Computed values

Q: What does r2SCAN+rVV10 give for C<sub>10</sub>H<sub>8</sub>FNO<sub>2</sub>S (P-1)?
A: The occupation n_2p per C atom is 2.8, the occupied C 2p band center relative to the valence band maximum is -4.13 eV, the occupation n_1s per H atom is 0.7, the occupied H 1s band center relative to the valence band maximum is -5.33 eV, the occupation n_2p per O atom is 4.8 and the occupied O 2p band center relative to the valence band maximum is -2.97 eV.

Q: What does r²SCAN give for Zr<sub>2</sub>TaFe<sub>5</sub>B<sub>2</sub> (P4/mbm)?
A: The DOS(E<sub>F</sub>) (with SOC) is 0.38 per eV per atom and the atomisation energy per atom including spin-orbit effects is 5.65 eV atom⁻¹.

Task: estimate the r²SCAN result for Zr5TiIr6 (C2/m).
Answer: unscreened Drude plasma frequency ħω_p 3.57 eV, lowest principal unscreened plasma frequency 2.40 eV, lowest bulk plasmon energy 13.30 eV, solar energy absorption of an opaque layer 45 %, visible transmittance T<sub>vis</sub> at a film thickness of 10 nm 19 % and spectral width of the hyperbolic regime 0.00 eV

Q: What does r²SCAN give for MnPt<sub>2</sub>Au (I4/mmm)?
A: The DOS(E<sub>F</sub>) (with SOC) is 0.57 per eV per atom.